Task: estimate the LDA result for CrMn2Al (P4/mmm) (remark: doubtful: the run may have ended in a false, metastable or unconverged electronic or spin state).
Answer: density of electronic states g(E) within roughly 0.4 eV on either side of the Fermi level 1.594 states/eV per atom and highest spin moment of any atom 0.000 μB

Task: estimate the GAM result for Au3In5Sb (Imm2, No. 44).
Answer: density of electronic states g(E) within roughly 0.2 eV on either side of the Fermi level 0.328 states/eV per atom

Task: estimate the WC result for Al replacing Zn in Li2ZnSi (P-3m1, No. 164) (1 of 18 replaced).
Answer: density of electronic states g(E) within roughly 0.4 eV on either side of the Fermi level 0.082 states/eV per atom

Q: What does r²SCAN+D3(BJ)-ATM give for Sr2Pd3 (Cmce, No. 64)?
A: The E_f is -0.65 eV atom⁻¹.

Q: What does optB86b-vdW give for the (10-10) facet of ScHfP2 (R-3m, No. 166) (6.4 Å thick film)?
A: The theoretical band-gap energy is 0.00 eV.

Q: What does PBEsol give for the (010) facet of La3Co2Ni4 (C2/m, No. 12) (5.9 Å thick film) (remark: doubtful: the cell isn't fully relaxed)?
A: The magnetic moment per atom is 0.28 μB/atom.

Q: What does PBEsol give for Ti substituting for Hf in Hf6CN (P-31c) (1 in 24)?
A: The substitution energy is 0.13 eV.

Task: estimate the r2SCAN result for a neutral Sc interstitial in Sc5Sb4Bi (Immm) (30-atom cell).
Answer: density of electronic states g(E) within roughly 0.4 eV on either side of the Fermi level 0.387 states/eV per atom

Task: estimate the HSE06 result for AuCuAl2Te4 (C2).
Answer: theoretical band-gap energy 1.73 eV

Task: estimate the PBEsol result for Rb6In5GeAs6 (C2/m) (close pair) (remark: doubtful).
Answer: defect–defect interaction energy (negative if attractive) -0.126 eV

Task: estimate the rVV10 result for CdZn3S2Te2 (P-4m2).
Answer: theoretical widest band gap in the vicinity of the Fermi level 0.695 eV and theoretical energy separation between the highest filled and lowest empty states 0.695 eV

Task: estimate the r2SCAN result for Mn on a lattice site (11-fold site) in ω-Ti (1 of 36 replaced).
Answer: lattice constant a 4.544 Å, c 2.834 Å, average nearest-neighbor distance at the 11-coordinate dopant site 2.799 Å and volumetric strain based on volume per atom -0.694 %

Task: estimate the PBEsol result for the neutral Sr vacancy in SrS2 (C2/c, No. 15) (24-atom host supercell, Sr-rich regime) (remark: doubtful).
Answer: energy of formation 6.33 eV

Q: What does PBEsol give for the (001) surface of CaLa4N4 (I4/m) (10.5 Å film)?
A: The density of electronic states g(E) within roughly 0.2 eV on either side of the Fermi level is 0.560 states/eV per atom.

Task: estimate the HSE06 result for In2Se (P-3m1, No. 164) (remark: doubtful).
Answer: density of electronic states g(E) within roughly 0.4 eV on either side of the Fermi level 0.219 states/eV per atom

Task: estimate the r2SCAN result for the (110) facet of Y2CuGa (P4/mmm, No. 123) (4.9 Å thick film).
Answer: density of electronic states g(E) within roughly 0.2 eV on either side of the Fermi level 1.138 states/eV per atom

Q: What does r2SCAN give for C substituting for O (4-fold site) in Ca5Ir3O12 (P-62m) (1 in 24)?
A: The substitution energy is 4.12 eV.

Q: What does HSE06+D3 give for Ga9TeSe5S3 (P31m, No. 157) (dopant pair: middle)?
A: The lattice constant a is 6.470 Å, the c is 24.47 Å and the minimum distance between the two tellurium atoms is 5.101 Å.

Q: What does HSE06 give for Na substituting for Sn in rock-salt SnTe (Fm-3m) (1 in 16)?
A: The theoretical energy separation between the highest filled and lowest empty states is 0.000 eV.

Q: What does PBEsol give for Cd substituting for Sc in ScMnAsO (P4/nmm) (1 in 8)?
A: The density of electronic states g(E) within roughly 0.4 eV on either side of the Fermi level is 0.396 states/eV per atom, the spin polarization near the Fermi level is -39.20 %, the total magnetization of the cell is 13.16 μB and the highest spin moment of any atom is 1.851 μB.

Q: What does PBEsol give for TiTaCr (Imma, No. 74)?
A: The density of electronic states g(E) within roughly 0.4 eV on either side of the Fermi level is 0.963 states/eV per atom.

Task: estimate the PET-MAD-S 1.6 (machine-learned potential) result for Li replacing Ga in MgPd2Ga (P4/mmm, No. 123) (1 of 8 replaced).
Answer: substitution energy 0.06 eV

Q: What does LDA give for YNb2Ge2 (Fmmm)?
A: The density of electronic states g(E) within roughly 0.4 eV on either side of the Fermi level is 0.344 states/eV per atom.

Q: What does r2SCAN give for Na replacing Sr in Sr2OsH6 (Fm-3m, No. 225) (1 of 8 replaced)?
A: The total magnetization of the cell is 1 μB and the highest spin moment of any atom is 0.121 μB.